Calculated properties

compound & space group & theory & remark & result \\
\hline
3R-tungsten disulfide & R3m & r2SCAN+rVV10 shifted to the HSE06 gap & - & calculated E_onset − E_g 0.72 eV; E_onset (direct absorption, α = 10/μm) 2.33 eV; 589 nm absorption coefficient due to k-conserving transitions 0.00 per μm; η_max of an ideal 0.5 μm thick solar cell (direct transitions only) 10.2 % \\
NpMnCoP2 & I-4m2 & r2SCAN & - & magnetic moment per atom 0.00 μ_B/atom \\
Sc6O5N & C2/m & r2SCAN & - & stiffness coefficient c44 143 GPa; stiffness coefficient c55 141 GPa; stiffness coefficient c66 122 GPa; stiffness coefficient c15 -26.6 GPa; stiffness coefficient c25 25.7 GPa; stiffness coefficient c35 0.7 GPa \\
SrEuCmNbO6 & P-1 & r2SCAN & One compound that might be among its lowest competing phases, Eu5Cm11O24 (structure by analogy, space group P1, with 40 atoms in its primitive cell), went uncalculated, so the energy above the hull may be too low & E_hull 10 meV/atom \\
Y3CuAl3 & C2/m & r2SCAN & - & Y 4d orbital occupancy per atom 2.0; DOS-weighted average of E − E_F over occupied Y 4d states -1.51 eV; Cu 3d orbital occupancy per atom 9.7; DOS-weighted average of E − E_F over occupied Cu 3d states -3.21 eV; Al 3p orbital occupancy per atom 2.5; DOS-weighted average of E − E_F over occupied Al 3p states -1.81 eV \\
LiAg2AsO4 & I-4 & r2SCAN & - & effective mass of holes in the a–b plane 2.1 m0; c-axis hole mass m_h,c 31 m0 \\
Y2CoGa & Amm2 & r2SCAN & - & principal component of the electric field gradient at the cobalt site 4.89 ×10²¹ V/m²; EFG asymmetry (Co) 0.26; magnitude of the Co quadrupole coupling constant 49.7 MHz; highest nuclear quadrupole resonance frequency of cobalt 10.6 MHz; principal component of the electric field gradient at the gallium site 8.50 ×10²¹ V/m²; EFG asymmetry (Ga) 0.39 \\
Rb4SrMn3F12 & Im-3m & r2SCAN+U & - & avg. Bader vol. (Rb) 24.9 Å^3; avg. Bader vol. (Sr) 15.5 Å^3; avg. Bader vol. (Mn) 9.9 Å^3; avg. Bader vol. (F) 15.6 Å^3 \\
Rb2Pd3S4 & Fddd & r2SCAN & - & mean Bader charge on rubidium atoms 0.83 e; mean Bader charge on palladium atoms 0.27 e; mean Bader charge on sulfur atoms -0.62 e \\
CuAuSe2S2 & P21/m & r2SCAN shifted to the HSE06 gap & - & calculated E_onset − E_g 0.58 eV; E_onset (direct absorption, α = 10/μm) 1.67 eV; 589 nm absorption coefficient due to k-conserving transitions 30 per μm; η_max of an ideal 0.5 μm thick solar cell (direct transitions only) 16.2 % \\
Ba2La2MgTi3O12 & P-3 & r2SCAN & - & E_hull 9 meV/atom; crystal binding energy relative to isolated atoms 6.57 eV atom⁻¹; theoretical density 6.08 g/cm3 \\
Co2Fe3V(PO4)6 & P1 & r2SCAN+U & - & stiffness coefficient c44 58.8 GPa; stiffness coefficient c55 52.0 GPa; stiffness coefficient c66 59.0 GPa; stiffness coefficient c14 7.3 GPa; stiffness coefficient c15 0.2 GPa; stiffness coefficient c16 -1.8 GPa \\
LiC5H3O4N2·H2O & P1 & r2SCAN+rVV10 & - & dE_g/dP -64.3 meV/GPa; calculated V(dE_g/dV) 1.28 eV; incompressibility K 19.9 GPa \\
La3Cu2Al7 & R-3m & r2SCAN & - & CIELAB lightness L* 84; a* (CIELAB colour) -1; color parameter b* 1; CIELAB chroma C* 2 \\
MoSe6ICl6 & P-1 & HSE06 & - & largest sphere-integrated Mo moment magnitude 0.71 μB \\
Sr2Fe2O5 & Pbam & r2SCAN & - & mean combined spin moment of each Fe atom and the polarization it induces 4.59 μB \\